Calculated properties

fcc La (space group Fm-3m) was studied in DFT-PBE, where its density of states within about 0.4 eV of the Fermi energy equals 1.449 states/eV per atom.